DFT results

crystal	space group	case	functional	remark	result
non-crystalline In–Ga–Zn oxide with [In]:[Ga]:[Zn] = 10:1:1	-	O atom (bonded to 3 In; to 3 In and 1 Ga without the defect; 1.90 Å from the defect) at an O vacancy (charge +2; the missing O was bonded to 4 In; nearest metals In at 2.1 Å, In at 2.3 Å, In at 2.7 Å, In at 2.9 Å and In at 3.2 Å)	HSE06 on r2SCAN geometries	such values missed their lab check; a learned potential made the glass	C_Q(¹⁷O) -3.39 MHz
an adlayer of atomic F on Rh(211)	-	1.07 nm² cell	r2SCAN+rVV10//rev-vdW-DF2	the slab's lower magnetic state isn't used	average formation energy per adsorbed species at 16.9 per square nanometre, relative to F<sub>2</sub> in the gas phase -2.59 eV
SiH<sub>2</sub>* dissociation into SiH* and H* on the Si-terminated C49-TiSi<sub>2</sub>(021) surface (a < c < b)	-	-	RPBE//rev-vdW-DF2	-	E<sub>TS</sub> − E<sub>IS</sub>, with the adsorbed reactant as initial state 0.17 eV
SiO2 on 4H-SiC(1-100)	-	O atom (bonded to 2 Si at 1.65 Å with an angle of 116°; 3.9 Å from the defect's centre; 4.2 Å into the amorphous SiO2 from the interface) at a Si dangling bond (backed by three C) with added F (charge 0; 0.5 Å into the amorphous SiO2 from the interface) in a stack	r2SCAN ΔSCF on HSE06 geometries	atoms' shifts narrowly missed their lab check; one small model of the interface	defect-induced shift in the O 1s binding energy of the same atom -0.08 eV
a-SiO<sub>2</sub> with 4.1 F/nm²	-	reaction SiMe3(NMe2) → SiMe3* + NMe2* (opening one of the surface's Si-O bonds; SiMe3(NMe2) = (dimethylamino)trimethylsilane), surface cell area 1.45 nm²	r2SCAN+rVV10	not checked against measurements; one patch of a glass that a learned potential made; the slab has a lower form	reaction energy with the products still adsorbed and the surface annealed, referenced to the separated reactants -1.21 eV
h-BN-like Al<sub>0.67</sub>Sc<sub>0.33</sub>N with 12.5% Gd substitution on the cation sublattice, layers constrained to be planar	-	cell and ions relaxed to zero stress, single Al<sub>26</sub>Sc<sub>16</sub>Gd<sub>6</sub>N<sub>48</sub> SQS cell	DFT (r2SCAN)	not checked against measurements	cell parameter a 3.522 Å; lattice constant c 4.461 Å
MgCl<sub>2</sub>(10-14)	-	reaction Mg(NMe3)2* + 2 Cl* → Mg vacancy + MgCl2(NMe3)2(g) at a top Mg atom (originally bonded to 5 Cl), 1.56 nm² supercell	RPBE//r2SCAN+rVV10	not checked against measurements; a state may be metastable	energy required for desorption of the etch product 0.00 eV
two-atom system of uncharged Co and Zn in free space	-	positive sign corresponds to δ+ on Zn, lowest electronic state obtained	scalar-relativistic r2SCAN	-	μ(R = 0.6 Å) -1.10 D; μ(R = 0.7 Å) -1.69 D; μ(R = 0.8 Å) -1.27 D; μ(R = 0.9 Å) -1.13 D; μ(R = 1 Å) -0.82 D; μ(R = 1.1 Å) -0.77 D
amorphous hydrogenated silicon with 10 at.% hydrogen content (simulated as H<sub>12</sub>Si<sub>108</sub>)	-	reaction Si-Si + H2O → Si-OH + H-Si of one molecule with one Si-Si bond, for one 2.34 Å bond taken as typical, between an attacked Si with 4 Si nearest neighbours and a leaving Si with 4, at 106°, 106° and 109° to the bond	transition-state theory on r2SCAN+rVV10	not checked against measurements; a learned potential made the glass; other bonds change too; some cells of the glass have a lower form; the highest of 2 saddles; a higher saddle may lie on the way; no tunnelling or back reaction	log10 of the reaction rate per bond in s⁻¹ at 400 °C, in equilibrium with the gas at 1 bar -9.0; log10 of the reaction rate per bond in s⁻¹ at 900 °C, in equilibrium with the gas at 1 bar -2.8
molybdenum mononitride	#62	Ti diffusion via vacancies, on the Mo site, paired with a V_Mo, axes b < c < a	DFT (r2SCAN)	-	Bader charge on Ti in the most stable configuration 1.83 e; Ti magnetic moment in the lowest-energy configuration 0.0 Bohr magnetons; relaxation volume in the lowest-energy state -6.0 Å³; shortest Ti-N distance in the lowest-energy state 2.08 Å; shortest Ti-Mo distance in the lowest-energy state 2.67 Å
the gas-phase reaction AlCl3 + HF → AlFCl2 + HCl	-	-	r2SCAN-D4//PBE0-D3(BJ)	not checked against measurements; the saddle lies below the separated products; the reactants first form a complex; the barrier from the reactants' complex may be much higher	ΔH^‡ at 298 K for one step, referenced to isolated reactants -56.7 kJ mol⁻¹
Pt adatom on Ru(0001)	-	not reacted with the substrate	r2SCAN+rVV10	this method missed its lab check	atomic binding energy to the surface, referenced to the atom in vacuum (positive if bound) 5.58 eV
an isolated pair of neutral Sr and Mo atoms	-	lowest electronic state found, relative to the separate atoms	scalar-relativistic ωB97M-V	not checked against measurements	interatomic potential at 2.4 Å 1.047 eV; interatomic potential at 2.6 Å 0.449 eV; interatomic potential at 2.8 Å -0.065 eV; interatomic potential at 3 Å -0.337 eV
two-atom system of uncharged O and Co in free space	-	best candidate found for the electronic ground state	scalar-relativistic r2SCAN	-	highest occupied molecular orbital energy at a separation of 0.125 Å -6.39 eV; highest occupied molecular orbital energy at a separation of 0.15 Å -5.84 eV; highest occupied molecular orbital energy at a separation of 0.2 Å -5.09 eV; highest occupied molecular orbital energy at a separation of 0.25 Å -5.11 eV; highest occupied molecular orbital energy at a separation of 0.3 Å -5.33 eV; highest occupied molecular orbital energy at a separation of 0.35 Å -5.56 eV
gas-phase dissociation V(OMe) → V + OCH3	-	-	PBE0-D3(BJ)//ωB97X-D3(BJ)	not checked against measurements; a ground state's spin is unsure	D_0 4.13 eV
imidazole adsorbed on bare Cu(111)	-	coverage 1.14 per nm², intact	rev-vdW-DF2	-	length of the shortest adsorbate-to-surface N-Cu bond 2.04 Å
V_O with added Se near the a-Al<sub>2</sub>O<sub>3</sub>/a-InGaZnO<sub>4</sub> interface	-	d<sub>int</sub> = 0.6 Å (in a-Al<sub>2</sub>O<sub>3</sub>, from interface #1)	TASK	one site in one model; shallow levels aren't counted; the passivant doesn't stay bonded at the defect; includes a wider rearrangement of the stack; its depth differs with its charge	equilibrium trap charge state with E<sub>F</sub> at E<sub>v</sub> of a-InGaZnO<sub>4</sub> 4 e; equilibrium charge state at E<sub>F</sub> = E<sub>C</sub> in a-InGaZnO<sub>4</sub> 0.00 e
the bcc W(001) / 8.3 F atoms per nm² / bcc W(001) junction	-	listed from the bottom up, close-packed rows parallel	DFT (r2SCAN)	this method missed its lab check; an idealized interface; it has moments that may be an artifact	separation energy per unit area at the weakest plane 2.92 J/m2
O interstitial in amorphous In-Ga-Zn-O (In:Ga:Zn = 1:2:1)	-	at a site where it rests at charge 0 as a peroxide ion, with O bonded to Ga at 1.91 Å, Ga at 2.11 Å, and O bonded to Ga at 1.95 Å, Zn at 2.03 Å, Fermi level at the conduction band minimum, against ½O2	hybrid DFT (HSE06)	a learned potential made the glass; not checked against measurements, and a related check on crystals missed; one site in one model; includes a lasting rearrangement of the glass	defect formation energy E^f[X^q] for q = -2 -1.08 eV
β-Si<sub>3</sub>N<sub>4</sub>(0001) surface with 6.0 NH<sub>2</sub> and 6.0 NH groups per nm²	-	I atom (bonded to Si; accepting an H bond from N) of intact adsorbed SiH2I2, surface concentration Γ = 0.67 nm⁻²	r2SCAN on r2SCAN+rVV10 geometries	-	ground-state Bader charge of I -0.63 e; Bader charge of I with the core hole (hole charge included) 0.08 e; extra electrons in the adsorbate's Bader volumes with the core hole relative to the ground state (overestimate of charge transfer) 0.12
a 2-atom Mo cluster on bare Si0.5Ge0.5(100), with buckled dimers (p(2×2))	-	lowest heaped or upright form	r2SCAN+rVV10	may include a change of the surface itself; an atom lies within the surface	minimum Mo–Mo distance within the cluster 2.15 Å; nearest-neighbour distance to surface Si 2.60 Å; q<sub>B</sub>(cluster) 0.91 e; net Hirshfeld spin moment of the cluster 1.3 Bohr magnetons; adhesion energy relative to the free cluster frozen in its supported geometry (positive = bound) 5.15 eV
amorphous Al<sub>2</sub>O<sub>3</sub> film surface with an areal OH density of 7.2/nm²	-	inhibitor layer of tris(dimethylamino)(methyl)silane (bound by SiMe(NMe2)3 + H* → SiC5H15N2* + C2H7N), surface cell area 1.11 nm²	r2SCAN+rVV10	this method missed its lab check on layers' densities and losses; one patch of a glass that a learned potential made; the slab has a lower form	reaction energy per additional molecule on increasing the coverage from 0 to 0.9 nm⁻² -1.54 eV
cleavage of COOH* into CO* and OH* on PtSi(011) terminated by Si (axis convention b < a < c)	-	-	optB88-vdW//rev-vdW-DF2	not checked against measurements	reaction energy with each species adsorbed separately -0.79 eV
pristine RuAl (110) facet	-	Cl atom (bonded to Al and 2 Ru of the surface) of reacted SiH2Cl2 (split into ClSi (on Ru), 2 × H (on Ru) and Cl (on Al and Ru)), surface concentration Γ = 1.00 nm⁻²	r2SCAN ΔSCF on r2SCAN+rVV10 geometries	not checked against measurements; other products may be lower	Cl 2p3/2 core-level shift (CLS) from Cl bound to Si in gas-phase SiH<sub>2</sub>Cl<sub>2</sub> after conversion to the vacuum scale by adding the adsorbate-free surface's work function -2.87 eV; initial-state contribution to the Cl 2p3/2 core-level shift relative to Cl bonded to Si in gas-phase SiH<sub>2</sub>Cl<sub>2</sub>, with the work function of the adsorbate-free surface added 0.59 eV; final-state contribution to the Cl 2p3/2 core-level shift relative to Cl bonded to Si in gas-phase SiH<sub>2</sub>Cl<sub>2</sub>, with the work function of the adsorbate-free surface added -3.46 eV